PET-OMAD-S (machine-learned potential) run on delta-MoN [#186], Sc-for-Mo substitution (Sc_Mo) (site 1 of 2), 1 out of 16 finished: substitutional energy = -2.3 eV
r²SCAN run on Cs2BaHg2S4 [#12] finished: bulk elastic modulus = 22 GPa
r2SCAN+D3(BJ) run on anorpiment (As2S3), Sb-for-S substitution (Sb_S) (site 5 of 6), 1 out of 24 finished: M_tot per cell = 1 Bohr magnetons, highest spin moment of any atom = 0.384 Bohr magnetons
PBEsol run on geikielite (MgTiO3) [#148], (10-11) facet, 16.7 Å thick film finished: surface energy = 1.4 J/m^2
PBEsol run on Sr4Mg3 [#65] finished: D(E) averaged from about 0.4 eV below to about 0.4 eV above E_F = 1.075 states/eV per atom
r2SCAN+rVV10 run on In2Si2O7 [#12], Au-for-In substitution (Au_In), 1 out of 6 finished: substitutional energy = 6.2 eV
r2SCAN+D3(BJ)-ATM run on Ca2PtAu [Amm2], (010) surface, 5.8 Å film finished: surface energy = 1.1 J/m^2
HSE06 run on BaSr2Fe3O9 [P-3m1] finished: net spin moment = 0.8 Bohr magnetons per atom
LDA (VWN) run on Hf3Zr2MnGaSb2 [#38] finished: D(E) averaged from about 0.4 eV below to about 0.4 eV above E_F = 0.634 states/eV per atom, near-E_F spin polarization = 15.06 %, highest spin moment of any atom = 3.507 Bohr magnetons
r²SCAN run on wurtzite-stannite Ag2HgSnS4 finished: computed band gap = 0.4 eV [lab value: band gap = 1.32 eV (wurtzite-stannite)]
PBEsol run on ScHfTaO6 [#102] finished: Debye temperature Θ_D from the average sound velocity = 522.8 K
PBEsol run on Ta2OsRu [#5] finished: D(E) averaged from about 0.4 eV below to about 0.4 eV above E_F = 0.691 states/eV per atom, energy of mixing ΔE_mix (reference states: TaRu and TaOs, both in space group Imma) = -5.033 meV per atom